Simulation summary

With r2SCAN, we obtain for the 36 In atoms in amorphous InGaZnO_x (In/Ga/Zn molar ratio 3/2/1) (pristine structure from quench run 8) (remark: such values missed their lab check, which had only other elements; a learned potential made the glass) an overall mean magnitude of the ¹¹⁵In NMR quadrupolar coupling C_Q of 221 MHz, a mean abs(C_Q) of ¹¹⁵In (14 sites, In–O CN = 5) of 225 MHz and a mean abs(C_Q) of ¹¹⁵In (21 sites, In–O CN = 6) of 207 MHz.
With r2SCAN, we obtain for the 48 In atoms in amorphous In-Ga oxide (In:Ga = 2:1) (defect-free, quenched sample 4) (remark: such values missed their lab check, which had only other elements; a learned potential made the glass) an overall mean magnitude of the ¹¹⁵In NMR quadrupolar coupling C_Q of 214 MHz, a mean abs(C_Q) of ¹¹⁵In (17 sites, In–O CN = 5) of 249 MHz, a mean abs(C_Q) of ¹¹⁵In (27 sites, In–O CN = 6) of 191 MHz and a mean abs(C_Q) of ¹¹⁵In (4 sites, In–O CN = 7) of 222 MHz.
With HSE06 on r2SCAN geometries, we obtain for amorphous InGaZnO_x (In/Ga/Zn molar ratio 2/1/1) (free of defects) (remark: such values missed their lab check, which had only other elements; a learned potential made the glass) an average absolute indium-115 quadrupole coupling constant C_Q (mean of 8 quenched samples) of 208 MHz, an average absolute indium-115 quadrupole coupling constant C_Q (smallest of 8 quenched samples) of 193 MHz, a mean absolute C_Q(¹¹⁵In), max. of 8 quenched samples of 220 MHz and a 1σ spread in mean magnitude of C_Q for ¹¹⁵In between 8 independently quenched samples of 10 MHz.
With HSE06 on r2SCAN geometries, we obtain for the 36 In atoms in amorphous ternary oxide containing indium and gallium in a mole ratio of 1 to 1 (pristine structure from quench run 8) (remark: such values missed their lab check, which had only other elements; a learned potential made the glass) an overall mean magnitude of the ¹¹⁵In NMR quadrupolar coupling C_Q of 240 MHz, a mean abs(C_Q) of ¹¹⁵In (17 sites, In–O CN = 5) of 251 MHz and a mean abs(C_Q) of ¹¹⁵In (18 sites, In–O CN = 6) of 233 MHz.
With r2SCAN, we obtain for the 36 In atoms in amorphous ternary oxide containing indium and zinc in a mole ratio of 1 to 1 (pristine structure from quench run 5) (remark: such values missed their lab check, which had only other elements; a learned potential made the glass) an overall mean magnitude of the ¹¹⁵In NMR quadrupolar coupling C_Q of 178 MHz, a mean abs(C_Q) of ¹¹⁵In (16 sites, In–O CN = 5) of 200 MHz and a mean abs(C_Q) of ¹¹⁵In (19 sites, In–O CN = 6) of 158 MHz.
Calculations on the 18 In atoms in amorphous InGaZnO_x (In/Ga/Zn molar ratio 1/2/1) (pristine structure from quench run 5) with r2SCAN (remark: such values missed their lab check, which had only other elements; a learned potential made the glass) yield an overall mean magnitude of the ¹¹⁵In NMR quadrupolar coupling C_Q of 240 MHz, a mean abs(C_Q) of ¹¹⁵In (10 sites, In–O CN = 5) of 266 MHz and a mean abs(C_Q) of ¹¹⁵In (7 sites, In–O CN = 6) of 208 MHz.
Calculations on the 12 In atoms in amorphous InGaZnO_x (In/Ga/Zn molar ratio 1/4/1) (pristine structure from quench run 6) with HSE06 on r2SCAN geometries (remark: such values missed their lab check, which had only other elements; a learned potential made the glass) yield an overall mean magnitude of the ¹¹⁵In NMR quadrupolar coupling C_Q of 188 MHz, a mean abs(C_Q) of ¹¹⁵In (6 sites, In–O CN = 5) of 198 MHz and a mean abs(C_Q) of ¹¹⁵In (4 sites, In–O CN = 6) of 170 MHz.
Calculations on the 12 In atoms in amorphous ternary oxide containing indium and gallium in a mole ratio of 1 to 5 (pristine structure from quench run 3) with HSE06 on r2SCAN geometries (remark: such values missed their lab check, which had only other elements; a learned potential made the glass) yield an overall mean magnitude of the ¹¹⁵In NMR quadrupolar coupling C_Q of 220 MHz, a mean abs(C_Q) of ¹¹⁵In (5 sites, In–O CN = 5) of 224 MHz and a mean abs(C_Q) of ¹¹⁵In (7 sites, In–O CN = 6) of 217 MHz.